Calculated properties

Pt3Sn (P63/mmc), (0001) surface, 4.6 Å film by r²SCAN → E$_{surf}$ 1.20 J/m^2
spinel nickel germanate, Rh$_{\mathrm{Ge}}$, 1 in 4 by r²SCAN → a-axis lattice constant 8.252 Å, average bond length at the dopant site (4 nearest neighbors) 1.945 Å, per-atom volume change ΔV/V$_0$ 1.087 %
F$_4$IrO$_2$Rb$_2$ (C2/m) by SevenNet-0 (machine-learned potential) → bulk modulus 24 GPa
In3Al3P5As (Pmm2), neutral As-on-P antisite (site 4 of 5), 24-atom cell, from the pure elements by MACE-MPA-0 (machine-learned potential) → formation energy 0.16 eV
SSe$_5$Zr$_3$ (P31m), freestanding sheet, 2 layers by PET-MAD-S 1.6+D3(BJ) (machine-learned potential) → cleaving energy 0.35 J/m^2
VMo11, (001) film, about 13 Å thick ({110} on the underlying cubic axes) by HSE → work function Φ 4.59 eV
LaRh$_4$Sb$_3$Sr$_2$ (P-4m2), V$_{\mathrm{Sb}}$[0] (4-fold site), 30-atom cell by r2SCAN+SOC → near-Fermi-level density of states (DOS, window half-width ≈ 0.4 eV) 0.650 states/eV per atom
AgCuIn$_8$Ni$_2$(110) surface (P422), 4.6 Å film by MACE-MPA-0 (machine-learned potential) → E$_{surf}$ 0.52 J/m^2
vanadium dioxide(R), S$_{\mathrm{O}}$, 1 in 16 by WC → near-Fermi-level density of states (DOS, window half-width ≈ 0.4 eV) 0.407 states/eV per atom, spin polarization ratio near the Fermi energy 81.57 %, net spin magnetization integrated over the cell 7.926 μB, maximum atom-resolved spin moment 1.303 μB
Al$_2$AuGaLa(100) surface (Imm2), 8.6 Å film by LDA (remark: doubtful: it includes the strain energy of another functional's geometry) → E$_{surf}$ 1.39 J/m^2
AuCaSnY(110) surface (F-43m), 7.8 Å film by HSE → calculated energy gap 0.00 eV
Al$_3$CoNiRh (P3m1), In$_{\mathrm{Al}}$ (next to 6 Al, 3 Co, 2 Ni and 3 Rh), 5.56% In by MS-B86bl (remark: doubtful) → net spin magnetization integrated over the cell 8.357 μB
Ag$_2$Au$_3$Sn$_3$ (P6$_3$/mcm) by HSE → calculated energy gap 0.00 eV
FeGa$_2$Ir$_2$MgTi$_2$ (P-4m2) by PBEsol+DMFT → maximum dynamically screened moment of a d shell in the paramagnetic state 1.038 μB, maximum instantaneous local moment of a d shell 1.929 μB
Ga$_4$PtSr$_2$Zn$_3$ (P-4m2), Pt$_{\mathrm{Zn}}$[0] (5-fold site), 30-atom cell by GGA-PBEsol → near-Fermi-level density of states (DOS, window half-width ≈ 0.4 eV) 0.438 states/eV per atom
Al$_4$Cu$_2$IrNi (Cmm2), Cu$_{\mathrm{Al}}$[0] (site 2 of 3), 32-atom cell, from the pure elements by LDA (remark: doubtful: it includes the strain energy of another functional's geometry) → formation energy 0.38 eV
Br$_6$CuPd (C2/m) by LDA → near-Fermi-level density of states (DOS, window half-width ≈ 0.4 eV) 0.652 states/eV per atom
Hf$_2$S$_5$Se$_3$Ta$_2$ (P3m1), V$_{\mathrm{Se}}$[0] (site 1 of 3), 36-atom cell, from the pure elements by PET-OMat-S (machine-learned potential) (remark: doubtful: it includes the strain energy of another functional's geometry) → formation energy 2.61 eV
CdSb$_2$Si(110) surface (I-42d), 9.0 Å film by HSE → calculated energy gap 0.76 eV
tetragonal BaPdGeSi₂ (No. 107), substitutional As impurity at the Ge site, sublattice concentration 1/5 by PET-OMat-S (machine-learned potential) → substitution energy E$_{sub}$ -0.19 eV
AuSn$_2$(001) surface (C2/c), 4.3 Å film by vdW-DF2 (remark: doubtful: it includes the strain energy of another functional's geometry) → E$_{surf}$ 0.24 J/m^2
Pd3S (Cmcm), Bi substituting for Pd (9-fold site), 1 in 24 by BEEF-vdW → near-Fermi-level density of states (DOS, window half-width ≈ 0.4 eV) 0.549 states/eV per atom
SrLa3Rh8 (R3m) by optB88-vdW → near-Fermi-level density of states (DOS, window half-width ≈ 0.4 eV) 0.822 states/eV per atom
AgInTiZn (P4mm) by PET-MAD-S 1.6 (machine-learned potential) (remark: without LO-TO splitting) → highest phonon wavenumber at q = 0 (without LO–TO splitting) 223 cm-1